Compound	Space group	Case	Theory	Remark	Electron effective mass m* [mₑ]
Zr2TiSiO8	#6	-	GGA-PBEsol	-	4.05
ordered Hg0.2Zn0.8S0.2Te0.8	#160	-	r²SCAN	doubtful: the gap is so narrow that the bands may be inverted	0.07
Ca2YAgSe4	P2/m	-	r²SCAN	-	0.46
ordered AlTeCl0.5I0.5	#1	-	r²SCAN+rVV10	-	0.38
Zn2ZrTi2SnO10	#8	-	HSE06	doubtful	3.72
SrCu2Se2	#164	-	HSE06	-	0.15
CsKPdH6	#216	-	LAK	-	0.75
AgCuHgSiS4	#82	-	LDA	doubtful: the gap is so narrow that the bands may be inverted	0.09
Be3HgS4	P-43m	-	GGA-PBEsol	-	0.21
SrNb2O6	#162	-	GGA-PBEsol	-	1.49
ordered Ba0.25Sr0.75Po	#221	-	r²SCAN	-	0.35
Sr2AlBiO6	#87	-	EV93	-	0.38
ordered BeHg0.5Zn0.5Te1.25Se0.75	#8	-	r²SCAN	-	0.14
W2OsTe4	#2	-	HSE06	-	0.73
Mg2ZnCd3SeSTe4	#8	-	GGA-PBEsol	-	0.10
Sn2TeS6	#162	-	rev-vdW-DF2	-	0.59
Cs2PbBr4	#12	-	r²SCAN+D3(BJ)	doubtful	0.71
CuGaO2	Cmcm	-	r²SCAN	-	0.48
BaSrSbCl	#160	-	LDA	doubtful	0.42
Cd4ZnS4Te	I-4m2	-	GGA-PBEsol	-	0.09
BaMgGe	Pnma	-	mBEEF	-	0.36
ordered K0.5Li0.5NbO3	#146	-	GGA-PBEsol	-	0.98
YGaI4	#12	-	HISS	doubtful	0.78
TeSe2	#5	2D form, 1L	r²SCAN+D3(BJ)	doubtful	0.45
RbGaP	#12	-	r²SCAN	-	0.25
Ca3SiO	Imma	-	mTASK	-	0.18
Sr3Al2O6	#139	-	r²SCAN+D4	-	0.62
HfSeH2	R-3m	-	GGA-PBEsol	-	0.45
Al2MoO6	#136	-	PBEsol+U	-	0.98
BiSeI	#62	-	GGA-PBEsol	-	0.25
Na2HOBr	P21/m	-	LDA	-	0.34
ordered Mg0.4Cd0.6Se0.1S0.3Te0.6	#5	-	GGA-PBEsol	-	0.13